| Crystal | Symmetry | Method | Result |
|---|---|---|---|
| Gd₄Na₅Si₄O₁₆F | I4̄ | r2SCAN meta-GGA | modulus of rigidity (G) 49.8 GPa; Young's modulus E 130 GPa; Poisson ratio 0.30; calculated density 5.06 g/cm³; inverse volume compressibility 111 GPa; universal anisotropy factor AU 0.09 |
| VTi₄S₈ | R3̄m | r2SCAN meta-GGA | modulus of rigidity (G) 47.1 GPa; Young's modulus E 113 GPa; Poisson ratio 0.20; calculated density 3.47 g/cm³; inverse volume compressibility 59.7 GPa; universal anisotropy factor AU 0.55 |
| SnPdZr₄ | P4/mcc | r2SCAN meta-GGA | L* 78; color coordinate a* 1; yellowness (b*) 6; C* value in CIELAB color space 6 |
| Pd₃Zr₇ | P6₃mc | r2SCAN meta-GGA | density of states at the Fermi level 0.97 per eV per atom |